DFT results

NbO6Pb2Sc (Pmm2, No. 25), biaxially strained by -3% in the (010) plane, cell otherwise fixed | PBEsol | mean distance to the nearest neighbour: 2.023 Å | shortest distance from O to its first shell of neighbours: 1.839 Å | longest distance from O to its first shell of neighbours: 2.142 Å
CsH2O4P (P2_1, No. 4), biaxially strained by -2.4% in the (001) plane, cell otherwise fixed | PBEsol | mean distance to the nearest neighbour: 1.442 Å | shortest distance from P to its first shell of neighbours: 1.514 Å | longest distance from P to its first shell of neighbours: 1.566 Å
Bi2TeSe (P3m1), +2% biaxial strain in the (0001) plane, other dimensions held | PBE+D3(BJ) | mean distance to the nearest neighbour: 3.043 Å | shortest distance from Se to its first shell of neighbours: 2.926 Å | longest distance from Se to its first shell of neighbours: 3.149 Å
GeMgN4SiSn (Cm, No. 8), biaxially strained by +2% in the (001) plane, cell otherwise fixed | r²SCAN | mean distance to the nearest neighbour: 1.859 Å | shortest distance from Mg to its first shell of neighbours: 2.088 Å | longest distance from Mg to its first shell of neighbours: 2.134 Å
Bi2MnS4, free-standing 2D crystal, in-plane εxx = εyy = -0.5% | PBEsol | mean distance to the nearest neighbour: 2.645 Å | height between the outermost atoms: 9.572 Å | shortest distance from S to its first shell of neighbours: 2.589 Å | longest distance from S to its first shell of neighbours: 2.688 Å
PbZrO3 (Pm-3m), on the lattice of PbTiO3 | PBE | mean distance to the nearest neighbour: 2.146 Å | mean distance from the Zr site to its 6 nearest neighbours: 1.982 Å
InSb3Te6 (Cm, No. 8), [001]–[010] shear strain: +1.8% | r²SCAN+D3(BJ) | mean distance to the nearest neighbour: 2.975 Å | shortest distance from Sb to its first shell of neighbours: 2.913 Å | longest distance from Sb to its first shell of neighbours: 3.220 Å
β-Ga2O3, biaxially strained by +4.5% in the (001) plane, cell otherwise fixed | PBEsol | mean distance to the nearest neighbour: 1.904 Å | shortest distance from Ga to its first shell of neighbours: 1.865 Å | longest distance from Ga to its first shell of neighbours: 2.153 Å
MnZn5O6 (P3m1), +3% uniaxial strain along [11-20], other dimensions held | PBE | mean distance to the nearest neighbour: 2.028 Å | shortest distance from Mn to its first shell of neighbours: 2.050 Å | longest distance from Mn to its first shell of neighbours: 2.063 Å
ordered MoS0.5SeTe0.5 (P3m1, No. 156), [11-20]–[0001] shear strain: +2.25% | PBE+D3(BJ) | mean distance to the nearest neighbour: 2.520 Å | shortest distance from Te to its first shell of neighbours: 2.696 Å | longest distance from Te to its first shell of neighbours: 2.700 Å
Mn2P2S3Te3, sheet, +4% biaxial strain in its plane | PBEsol | mean distance to the nearest neighbour: 2.342 Å | height between the outermost atoms: 3.134 Å | shortest distance from Mn to its first shell of neighbours: 2.584 Å | longest distance from Mn to its first shell of neighbours: 2.804 Å
BiSb3Se3Te3 (R3m, No. 160), +1.6% strain along the [100] axis, no transverse cell relaxation | PBE+D3(BJ) | mean distance to the nearest neighbour: 2.952 Å | shortest distance from Se to its first shell of neighbours: 2.821 Å | longest distance from Se to its first shell of neighbours: 3.092 Å
SeTeV, free-standing 2D crystal, εxx = +3%, other strain components zero, x ∥ shortest lattice vector | PBE | mean distance to the nearest neighbour: 2.584 Å | height between the outermost atoms: 3.497 Å | shortest distance from V to its first shell of neighbours: 2.504 Å | longest distance from V to its first shell of neighbours: 2.722 Å
CV2 (P-3m1, No. 164), biaxially strained by +2.25% in the (0001) plane, cell otherwise fixed | PBEsol | mean distance to the nearest neighbour: 2.027 Å | shortest distance from C to its first shell of neighbours: 2.027 Å | longest distance from C to its first shell of neighbours: 2.027 Å
Cs2PbSnBr6 (P4/mmm), on the lattice of Cs2PbSnI6 | PBE | mean distance to the nearest neighbour: 3.399 Å | mean distance from the Br site to its 2 nearest neighbours: 3.178 Å
Ga4N3P (P3m1), on the lattice of Al4N3P | PBEsol | mean distance to the nearest neighbour: 1.958 Å | mean distance from the Ga site to its first shell of neighbours: 1.954 Å
C, free-standing 2D crystal, +1.5% in-plane uniaxial strain perpendicular to the shortest lattice vector | PBEsol | mean distance to the nearest neighbour: 1.424 Å | height between the outermost atoms: 0.000 Å | shortest distance from C to its first shell of neighbours: 1.424 Å | longest distance from C to its first shell of neighbours: 1.437 Å | transverse strain in the plane: -0.254 %
ordered Sn0.5Si1.5GeC (P3m1, No. 156), biaxially strained by +2% in the (0001) plane, cell otherwise fixed | LDA | mean distance to the nearest neighbour: 2.082 Å | shortest distance from Ge to its first shell of neighbours: 2.301 Å | longest distance from Ge to its first shell of neighbours: 2.397 Å
AsCrSe4, free-standing 2D crystal, in-plane εxx = εyy = +3% | PBEsol | mean distance to the nearest neighbour: 2.495 Å | height between the outermost atoms: 2.894 Å | shortest distance from Cr to its first shell of neighbours: 2.468 Å | longest distance from Cr to its first shell of neighbours: 2.481 Å
AsSe4V (P-6m2, No. 187), lattice fixed to that of SbVSe4 | PBE+D3(BJ) | mean distance to the nearest neighbour: 2.609 Å | mean distance from the As site to its 6 nearest neighbours: 2.682 Å
S3Se5Sn3Ti (Pm, No. 6), lattice fixed to that of ZrSn3S3Se5 | PBE+D3(BJ) | mean distance to the nearest neighbour: 2.595 Å | mean distance from the Ti site to its 6 nearest neighbours: 2.552 Å
Ag6InSn (Pmm2, No. 25), biaxially strained by +1.5% in the (100) plane, cell otherwise fixed | r²SCAN | mean distance to the nearest neighbour: 2.924 Å | shortest distance from Ag to its first shell of neighbours: 2.882 Å | longest distance from Ag to its first shell of neighbours: 3.133 Å
O5TaV (Pmn2_1, No. 31), biaxially strained by +3% in the (100) plane, cell otherwise fixed | PBE | mean distance to the nearest neighbour: 1.788 Å | shortest distance from Ta to its first shell of neighbours: 1.811 Å | longest distance from Ta to its first shell of neighbours: 2.291 Å
O6SnSr2Ti (I4/m, No. 87), +3% strain along the [001] axis, no transverse cell relaxation | PBE | mean distance to the nearest neighbour: 2.138 Å | shortest distance from Ti to its first shell of neighbours: 1.976 Å | longest distance from Ti to its first shell of neighbours: 2.044 Å
VSe2 (P-3m1), +2.25% biaxial strain in the (0001) plane, other dimensions held | PBE+D3(BJ) | mean distance to the nearest neighbour: 2.487 Å | shortest distance from Se to its first shell of neighbours: 2.487 Å | longest distance from Se to its first shell of neighbours: 2.487 Å
Ba2Cl2PRb (P-6m2, No. 187), lattice fixed to that of CsBa2PCl2 | PBE | mean distance to the nearest neighbour: 3.311 Å | mean distance from the Rb site to its 6 nearest neighbours: 3.410 Å
AlLa2O6Sc (I4/m, No. 87), biaxially strained by +1.5% in the (100) plane, cell otherwise fixed | PBEsol | mean distance to the nearest neighbour: 2.052 Å | shortest distance from Sc to its first shell of neighbours: 2.070 Å | longest distance from Sc to its first shell of neighbours: 2.093 Å
Ba2F6Sr (P-3m1, No. 164), [0001]–[11-20] shear strain: +2.25% | PBEsol | mean distance to the nearest neighbour: 2.554 Å | shortest distance from F to its first shell of neighbours: 2.464 Å | longest distance from F to its first shell of neighbours: 3.099 Å
Ga3N5Y2 (I4/mmm, No. 139), lattice fixed to that of Y2Sc3N5 | PBEsol | mean distance to the nearest neighbour: 2.112 Å | mean distance from the Ga site to its 6 nearest neighbours: 2.250 Å
BrCu, free-standing 2D crystal | PBEsol | mean distance to the nearest neighbour: 2.453 Å | height between the outermost atoms: 3.588 Å | lattice constant a: 3.862 Å | mean distance from the Br site to its 4 nearest neighbours: 2.490 Å
ordered Mg0.5Zn0.5HfO3 (R3, No. 146) | LDA (remark: doubtful) | mean distance to the nearest neighbour: 2.013 Å | lattice constant c: 13.86 Å | mean distance from the Hf site to its 6 nearest neighbours: 2.071 Å
GaLuO3 (I4/mcm, No. 140), lattice fixed to that of LuAlO3 | PBE | mean distance to the nearest neighbour: 1.954 Å | mean distance from the Ga site to its 6 nearest neighbours: 1.898 Å